Calculated properties

* Co7TaO12 (space group P1): r²SCAN+U G 78 GPa, elastic modulus (E) 207 GPa
* cubic In2O3, spin polarization neglected: DFT (r2SCAN) theoretical electronic band gap 1.66 eV; vs experiment: In2O3 (bixbyite, Ia-3): band gap = 2.9 eV